Calculated properties

silver tin selenide Ag2Sn3Se8 (C2/m, monoclinic) / r2SCAN+rVV10 / states at the Fermi level 0.30 per eV per atom